First-principles data

Q: What does r2SCAN meta-GGA give for Zr₃AgZn₂ (P4/mmm, No. 123)?
A: The real part of the dielectric constant at a wavelength of 633 nm is -2.7 and the imaginary part of the relative permittivity at 633 nm is 23.

Task: estimate the r2SCAN meta-GGA result for LaPt2In5 (Immm).
Answer: real part of the dielectric constant at a wavelength of 633 nm -4.8 and imaginary part of the relative permittivity at 633 nm 28